optPBE-vdW predicts that NiIn$_3$AuAg [I4/mmm, tetragonal] has a DOS within ~0.4 eV of E$_F$ of 0.442 states/eV per atom.
DFT-HSE06 gives a Sb$_\text{Cr}$ center in LaCr$_2$Si$_2$C [P4/mmm, tetragonal] (1 in 8) (remark: doubtful: the cell isn't fully relaxed) a DOS within ~0.4 eV of E$_F$ of 0.273 states/eV per atom, a spin polarisation in the vicinity of the Fermi level of 29.91 %, a net spin magnetic moment per cell of 16.24 μ_B and a max. atomic spin moment m$_s$ of 2.853 μ_B.